Calculated properties

Task: estimate the r2SCAN on r2SCAN+rVV10 geometries result for a surface Mo atom (bonded to 10 Mo, and to Cl of the adsorbate; level with the adsorbate-free surface's top heavy atom; one of 4 alike) beside reacted BCl3 (split into BCl (on Mo) and 2 × Cl (on Mo)) on bare Mo(110) (coverage 0.89 per nm²) (remark: other products may be lower).
Answer: Bader charge of Mo (ground state) 0.13 e, Bader charge of Mo (with the core hole, counting its charge) -0.30 e and range of the initial-state Mo 3d5/2 shifts over the like atoms (highest less lowest) 0.09 eV